gaseous Fe(PF3)3, name: tris(trifluorophosphine)iron / r²SCAN-D4//ωB97X-D3(BJ) (remark: not checked against measurements) / IP_vert: 8.58 eV / first adiabatic ionization energy: 7.53 eV / vertical EA: 1.78 eV
gas-phase reaction Hf(CH3O)3Cp + cyclo[NHSiH2NHSiH2] → Hf(NHSiH2NHSiH2(cyclo[CHCHCHCHCH]))(CH3O)3, second reactant: a molecular model of a silazane ring of two Si; surface modeled: silicon nitride / r²SCAN-D4//ωB97X-D3(BJ) (remark: not checked against measurements; the new group bends back onto the metal, which a surface may not allow; a structure keeps a stray imaginary mode) / enthalpy change of the reaction at 298 K: -25.0 kJ/mol
gaseous AlCl3(NH3), name: amminetrichloroaluminium / binary-encounter-Bethe (BEB) theory on Hartree-Fock orbitals with an ωB97M-V threshold (remark: not checked against measurements) / total electron-impact ionization cross section at 100 eV: 14.0 Å² / total electron-impact ionization cross section at 200 eV: 10.9 Å² / total electron-impact ionization cross section at 500 eV: 6.23 Å² / total electron-impact ionization cross section at 1000 eV: 3.74 Å²
hydroxylated monoclinic HfO₂(1̄11) surface (2.3 terminal OH/nm², 2.3 bridging OH/nm²), surface Hf atom (bonded to 6 O, and to N of the adsorbate; 1.8 Å below the adsorbate-free surface's top heavy atom) beside intact adsorbed NMe3, adsorbed at a surface density of 0.76 × 10¹⁴ per cm² / r²SCAN+rVV10 / shortest Hf–O bond length: 2.04 Å / Hf-O bond length (max): 2.30 Å / d(Hf–N_ads): 2.50 Å
a free-standing (-111) film of 5 cation layers cut from monoclinic (P21/c) ZrO2, with 1 NH3 taken up on each face per 44 Å² cell / r²SCAN+rVV10 (remark: not checked against measurements; sensitive to the arrangement of H; the k-mesh can miss a band edge) / electron affinity from the bulk CBM, averaged over both surfaces: 1.54 eV
amorphous In-Ga-Zn oxide (In:Ga:Zn = 1:3:2), Ga atom (bonded to 4 O; 3.94 Å from the defect) at an O vacancy holding one H (charge -1; as H on metal; the missing O was bonded to 1 In and 3 Ga; nearest metals Ga at 1.8 Å, Ga at 2.2 Å, In at 2.2 Å, Ga at 2.4 Å and Ga at 3.0 Å) / DFT (r2SCAN) (remark: not checked against measurements; a learned potential made the glass; metals trap two of the electrons, and in HSE06 such forms are almost never as stable as charge +1; includes a lasting rearrangement of the glass; without the cell's charged background, about 0.2 eV higher per unit of positive charge; with the core hole its sign may differ) / initial-state ΔBE(Ga 1s) vs. the Ga mean in the defect-free film: 0.19 eV / initial-state Ga 1s core-level binding energy shift relative to the same atom in the defect-free structure: -0.05 eV
Er-doped tetragonal (P42/nmc) Hf₀.₅Zr₀.₅O₂ with Er on 6.25% of cation sites and compensating vacancies on 1.56% of O sites, fully relaxed Hf₁₅Zr₁₅Er₂O₆₃ supercell, one special quasi-random structure / DFT (PBEsol) (remark: the same calculation in r2SCAN+rVV10 missed its lab check) / ⟨ε^S⟩, static relative permittivity: 49.3 / minimum principal value of the static relative permittivity tensor at fixed strain: 22.0 / ε_2^S (static, ε_1^S ≤ ε_2^S ≤ ε_3^S, principal values): 57.2 / largest principal static relative permittivity ε^S: 68.7
a-InGaZnO₄ at a low density of 5.53 g/cm³, O atom (bonded to 1 In and 2 Ga; 2.96 Å from the defect) at interstitial H (charge -1; as a hydroxyl; nearest metals In at 2.5 Å, Ga at 2.5 Å, Ga at 2.6 Å, Zn at 2.6 Å and In at 3.1 Å) / HSE06 on r²SCAN geometries (remark: such values missed their lab check; a learned potential made the glass; metals trap two of the electrons, and in HSE06 such forms are almost never as stable as charge +1; includes a lasting rearrangement of the glass; the sign means little, as η is near 1) / ¹⁷O C_Q: 5.03 MHz
rs-AlN with 16.7 cation% Zn and 16.7 cation% Si, fully relaxed Al₃₂Zn₈Si₈N₄₈ supercell, one special quasi-random structure / r²SCAN+rVV10 / cell volume per cation: 16.68 Å³
sinoite (disilicon dinitride oxide), interstitial Ti atom (Tiᵢ) / r²SCAN with HSE06 band edges (remark: a lower state may be missing; a charge may not be stable; the carriers may be the host's own; a further charge may be stable) / lowest value of q among the stable charge states: -3 e
the intermediate in the aqueous cleavage of the Si-Si bond of SiH3-SiH3 (a cluster model of silicon) by water, 3 further explicit waters, in pure water, direct path with no adduct; at this point: with the bond broken and a new group on the center / ωB97M-V/SMD//B3LYP-D4 / IAO charge on the central Si atom: 1.02 e / charge of the departing Si atom in the intrinsic atomic orbital basis: -0.18 e / Wiberg bond index (WBI) for the new Si-O bond: 0.74
CH₃NC(CH₃)NCH₂* on mixed Ru/Si-terminated RuSi(110) (CsCl structure) / detailed balance with unit sticking on RPBE//rev-vdW-DF2 (remark: the same calculation in rev-vdW-DF2 missed its lab check on binding energies) / log10(k_des/s⁻¹) at 200 °C: 9.8 / log10(k_des/s⁻¹) at 300 °C: 11.4 / log10(k_des/s⁻¹) at 400 °C: 12.6
gas-phase dissociation RhMe(CO)4 → Rh(CO)4 + CH3 / r²SCAN-D4//ωB97X-D3(BJ) (remark: not checked against measurements) / bond dissociation energy (BDE) at 0 K: 1.83 eV
α-silicon nitride, interstitial Ta atom (Taᵢ) / hybrid DFT (HSE06) / d_NN(Ta–N) at q = +3: 2.32 Å / d_NN(Ta–N) at q = +2: 2.32 Å / d_NN(Ta–N) at q = +1: 2.36 Å / d_NN(Ta–N) at q = -1: 2.35 Å / d_NN(Ta–N) at q = -2: 2.16 Å / d_NN(Ta–N) at q = -3: 2.11 Å
gas-phase reaction between MoO₂Br₂ and SiH₂ yielding the insertion product MoO₂(SiH₂Br)Br / transition-state theory with Eckart tunneling on CCSD(T)//ωB97X-D3(BJ) (remark: the same calculation in ωB97M-V missed its lab check on rates; in ωB97M-V at 300 °C it's limited by collisions, so only an upper bound; overstated, as the saddle lies below the reactants; may be far slower at low pressure; its basis overbinds saddles with such heavy atoms, so the barrier is probably too low) / log10 rate constant (cm3 molecule-1 s-1, 100 °C, high-P limit): -9.4 / log10 rate constant (cm3 molecule-1 s-1, 200 °C, high-P limit): -9.3 / log10 rate constant (cm3 molecule-1 s-1, 300 °C, high-P limit): -9.3 / log10 rate constant (cm3 molecule-1 s-1, 400 °C, high-P limit): -9.2
aqueous reaction Si(NH₂)F₂-NH₂ + HF + H₃O⁺ (Si–N cleavage, silicon nitride cluster model), associative route in 1 M pre-associated etchant with 3 extra explicit solvent waters / ωB97M-V/C-PCM//B3LYP-D4 (remark: this method missed its lab check; the change with temperature is unreliable; ωB97M-V's Si-N barriers are far below those from measured etch rates) / log10 of the Eyring rate constant per bond (s⁻¹) at 80 °C and 1 M preassociated etchant: 0.3